K6Fe2O5 (space group Cm) was studied in DFT-HSE06, where its a equals 6.872 Å, its lattice parameter b equals 11.47 Å and its lattice parameter c equals 6.692 Å. In substituting for Bi in YbAgBi (space group P63mc) (1 in 12) was studied in DFT-r2SCAN, where its a equals 4.820 Å, its lattice parameter c equals 7.738 Å, its average bond length at the dopant site (10 nearest neighbors) equals 3.115 Å and its atomic volume change ΔΩ/Ω0 equals -0.424 %. rhombohedral MgZn3SeTe3 (space group R3m, No. 160) was studied in DFT-r2SCAN, where its a equals 4.300 Å and its lattice parameter c equals 42.05 Å. tetragonal Ti3Mo2Ni (space group P4/mmm, No. 123) was studied in DFT-r2SCAN, where its a equals 3.125 Å and its lattice parameter c equals 9.191 Å. triclinic Bi3As2Se2 (space group P-1, No. 2) was studied in DFT-PBEsol, where its a equals 4.170 Å, its lattice parameter b equals 6.886 Å, its lattice parameter c equals 7.605 Å, its mass per unit volume equals 7.868 g cm⁻³, its average nearest-neighbor distance equals 2.745 Å and its average distance from As to its 5 nearest neighbors equals 2.948 Å. Sn substituting for Si in beta-Y2Si2O7 (space group C2/m) (1 in 6) was studied in DFT-HSE06, where its a equals 6.853 Å, its lattice parameter b equals 9.085 Å, its lattice parameter c equals 4.866 Å, its average bond length at the dopant site (4 nearest neighbors) equals 1.919 Å and its atomic volume change ΔΩ/Ω0 equals 3.580 %. Within DFT-r2SCAN, HfWRuC (space group P-6m2) is found to have an a of 3.053 Å and a lattice parameter c of 13.66 Å. Within DFT-r2SCAN, L12 CrNi3 (space group Pm-3m, No. 221) is found to have an a of 3.531 Å, a mass per unit volume of 8.605 g cm⁻³, an average nearest-neighbor distance of 2.497 Å and an average distance from Ni to its 12 nearest neighbors of 2.497 Å. Within DFT-r2SCAN, Nb14PtSn (space group Cmmm) is found to have an a of 6.863 Å, a lattice parameter b of 9.232 Å and a lattice parameter c of 9.094 Å. A Cl_S center (site 2 of 5) in monoclinic Pb4Cd3S5Te2 (space group Cm, No. 8) (x_Cl = 10%) was studied in DFT-r2SCAN, where its a equals 18.34 Å, its lattice parameter b equals 4.181 Å, its lattice parameter c equals 10.37 Å, its average bond length at the dopant site (6 nearest neighbors) equals 3.128 Å and its atomic volume change ΔΩ/Ω0 equals 1.077 %. A Se_B center (site 3 of 3) in ω-tungsten diboride (1/32 substitution) was studied in DFT-r2SCAN, where its a equals 3.037 Å, its lattice parameter c equals 14.05 Å, its average bond length at the dopant site (3 nearest neighbors) equals 2.130 Å and its atomic volume change ΔΩ/Ω0 equals 2.389 %. Within DFT-r2SCAN, triclinic ZrTiMo2C4 (space group P-1, No. 2) is found to have an a of 3.105 Å, a lattice parameter b of 5.434 Å and a lattice parameter c of 5.468 Å. tetragonal Nb3Si2 (space group P4/mbm, No. 127) was studied in DFT-r2SCAN, where its a equals 6.728 Å and its lattice parameter c equals 3.509 Å. Within DFT-r2SCAN, Se substituting for Ge in Ni2GeO4 (space group Fd-3m) (1 in 8) is found to have an a of 8.254 Å, an average bond length at the dopant site (4 nearest neighbors) of 1.948 Å and an atomic volume change ΔΩ/Ω0 of 1.166 %. Within DFT-r2SCAN, a Rh_Ta center in D022 TaPd3 (1/9 substitution) is found to have an a of 3.898 Å, a lattice parameter c of 7.963 Å, an average bond length at the dopant site (12 nearest neighbors) of 2.787 Å and an atomic volume change ΔΩ/Ω0 of -0.374 %. A (110) film of Ti2NbRu3 (about 9 Å thick ({110} on the underlying cubic axes)) was studied in DFT-PBEsol, where its a equals 4.326 Å, its lattice parameter b equals 9.327 Å, its average nearest-neighbor distance equals 2.584 Å and its height difference Δz between the highest and lowest atoms equals 6.781 Å. Within DFT-r2SCAN, a Sb_Co center in orthorhombic CuCoSnS4 (space group Imma, No. 74) (1/4 substitution) is found to have an a of 7.160 Å, a lattice parameter b of 7.258 Å, a lattice parameter c of 10.08 Å, an average bond length at the dopant site (6 nearest neighbors) of 2.629 Å and an atomic volume change ΔΩ/Ω0 of 4.905 %. Within DFT-r2SCAN, Cu substituting for Mg in MgHg3S4 (space group P-43m) (1 in 4) is found to have an a of 5.824 Å, an average bond length at the dopant site (4 nearest neighbors) of 2.287 Å and an atomic volume change ΔΩ/Ω0 of -1.738 %. Within DFT-r2SCAN, a Cu_Ag center (next to 2 Ag, 4 Al and 6 Zn) in monoclinic Ag3Zn4Al2 (space group C2/m, No. 12) (1/12 substitution) (remark: doubtful: the k-mesh, or the interpolation on it, may be too coarse) is found to have an a of 12.02 Å, a lattice parameter b of 3.927 Å and a lattice parameter c of 6.176 Å. tetragonal BaIr4Si4 (space group I4/m, No. 87) was studied in DFT-r2SCAN, where its a equals 8.815 Å, its lattice parameter c equals 4.081 Å, its mass per unit volume equals 10.67 g cm⁻³, its average nearest-neighbor distance equals 2.465 Å and its minimum atomic pair distance r_min equals 2.335 Å. Within DFT-r2SCAN, an As_N center (next to 2 Al and 2 Ga) in monoclinic Ga2Al2NP3 (space group Pm, No. 6) (1/4 substitution) is found to have an a of 7.509 Å, a lattice parameter b of 3.760 Å, a lattice parameter c of 10.47 Å, an average bond length at the dopant site (4 nearest neighbors) of 2.423 Å and an atomic volume change ΔΩ/Ω0 of 4.400 %. cubic Co3Si7 (space group Im-3m, No. 229) was studied in DFT-HSE06, where its a equals 7.868 Å. Within DFT-r2SCAN, monoclinic Mg6ZnAl (space group C2/m, No. 12) is found to have an a of 6.123 Å, a lattice parameter b of 6.105 Å and a lattice parameter c of 9.187 Å. Within DFT-HSE06, orthorhombic Ga2BAs2Sb (space group Imm2, No. 44) is found to have an a of 3.892 Å, a lattice parameter b of 11.63 Å, a lattice parameter c of 5.596 Å, a mass per unit volume of 5.533 g cm⁻³, an average nearest-neighbor distance of 2.245 Å and an average distance from B to its 4 nearest neighbors of 2.206 Å. V2Mn3CoSi2 (space group R3m) was studied in DFT-r2SCAN, where its a equals 3.958 Å, its lattice parameter c equals 19.38 Å, its mass per unit volume equals 7.232 g cm⁻³, its average nearest-neighbor distance equals 2.397 Å and its minimum atomic pair distance r_min equals 2.359 Å. Within DFT-r2SCAN, tetragonal manganese gallate (space group I-4, No. 82) is found to have an a of 4.730 Å and a lattice parameter c of 8.441 Å. orthorhombic Pb5SSe2Te2 (space group Fmm2, No. 42) was studied in DFT-r2SCAN, where its a equals 6.289 Å, its lattice parameter b equals 6.305 Å and its lattice parameter c equals 31.88 Å. A Ga_Ru center in hexagonal Ru2B3 (space group P6_3/mmc, No. 194) (x_Ga = 25%) was studied in DFT-r2SCAN, where its a equals 2.926 Å, its lattice parameter c equals 13.09 Å, its average bond length at the dopant site (7 nearest neighbors) equals 2.328 Å and its atomic volume change ΔΩ/Ω0 equals 3.731 %. Within DFT-r2SCAN, a Lu_In center in phi-AgIn2 (1/16 substitution) is found to have an a of 6.861 Å, a lattice parameter c of 5.699 Å, an average bond length at the dopant site (15 nearest neighbors) of 3.368 Å and an atomic volume change ΔΩ/Ω0 of -0.570 %. A Ge_Se center in tetragonal CZTSe (space group I-42m, No. 121) (1/16 substitution) was studied in DFT-r2SCAN, where its a equals 5.673 Å, its lattice parameter c equals 11.48 Å, its average bond length at the dopant site (4 nearest neighbors) equals 2.457 Å and its atomic volume change ΔΩ/Ω0 equals -0.101 %. A F_O center in a sheet of Pb2CdO2I2 (1/10 substitution) was studied in DFT-r2SCAN, where its a equals 4.081 Å, its lattice parameter b equals 12.64 Å, its height difference Δz between the highest and lowest atoms equals 4.494 Å, its average bond length at the dopant site (4 nearest neighbors) equals 2.499 Å and its relative variation of the area per atom equals 1.452 %. Within DFT-PBEsol, a film, in (001) orientation, of vanadium tetraphosphide (thickness ≈ 8 Å) is found to have an a of 5.222 Å, a lattice parameter b of 10.92 Å, an average nearest-neighbor distance of 2.213 Å and a height difference Δz between the highest and lowest atoms of 6.409 Å.